Computed values

According to HSE, a neutral zinc-site vacancy (site 3 of 3) in Zn3Cd2MgTe6 (space group Pmm2) (24 atoms per supercell) (remark: doubtful: the moment doesn't fit the electron count, so bands are partly filled on this k-mesh) has a calculated maximum bandgap in the neighbourhood of the Fermi energy of 1.562 eV, a calculated energy gap between occupied and unoccupied states of 0.000 eV, a total magnetic moment per cell of 1.25 Bohr magnetons and a max. atomic spin moment ms of 0.246 Bohr magnetons.
According to sX-LDA, Hg2Cd5S6Se (space group Imm2) has a calculated maximum bandgap in the neighbourhood of the Fermi energy of 0.918 eV and a calculated energy gap between occupied and unoccupied states of 0.918 eV.
According to HSE, Na substituting for Cd in Cu2CdSiSe4 (space group Pmn21) (1 in 4) has a calculated maximum bandgap in the neighbourhood of the Fermi energy of 1.729 eV and a calculated energy gap between occupied and unoccupied states of 0.000 eV.
At the r2SCAN50 level, AgNCO (space group R-3) shows a calculated maximum bandgap in the neighbourhood of the Fermi energy of 7.500 eV and a calculated energy gap between occupied and unoccupied states of 7.500 eV.